- Tl2SeBr6 [I4/m, tetragonal]: GAM mean electron mass 0.50 m_e
- HfGeO4 [P4/nbm, tetragonal]: r²SCAN+D3(BJ)-ATM mean electron mass 1.06 m_e
- Ba2SiSe5 [Cm, monoclinic]: MVS mean electron mass 1.21 m_e
- Ag2Zn2TeO6 [C2/m, monoclinic]: mBEEF mean electron mass 0.45 m_e
- BaCuAgO2 [C2/c, monoclinic]: PBEsol+D3(BJ) mean electron mass 0.50 m_e
- LiScAuAl [F-43m, cubic]: WC mean electron mass 0.74 m_e
- Cs2HgSnTe4 [I-42m, tetragonal]: HSE mean electron mass 0.36 m_e
- Fr4NaAg3S4 [C2/m, monoclinic]: GGA-PBEsol mean electron mass 0.63 m_e
- MgSn3O4 [C2/m, monoclinic], atomically thin sheet, 1 layer thick: r²SCAN mean electron mass 0.75 m_e
- ordered Al0.5Ga0.5SI [Pc, monoclinic]: LAK mean electron mass 0.52 m_e
- HfZrPdS6 [P1, triclinic]: GGA-PBEsol (remark: doubtful) mean electron mass 0.37 m_e
- ZnInPS [R3m]: HISS mean electron mass 0.17 m_e